| Formula | Case | Method | Remark | Quadrupole coupling C_Q of ¹⁷O [MHz] |
|---|---|---|---|---|
| melt-quenched amorphous InGaZnO4 (quench rate 270 K/ps) | O atom (bonded to 1 In, 1 Ga and 1 Zn; 3.52 Å from the defect) at an O vacancy (charge 0; the missing O was bonded to 2 In and 1 Zn; nearest metals Zn at 1.7 Å, In at 1.8 Å, In at 2.3 Å, Ga at 3.2 Å and Ga at 3.2 Å) | LAK on r2SCAN geometries | such values missed their lab check; a learned potential made the glass | 5.03 |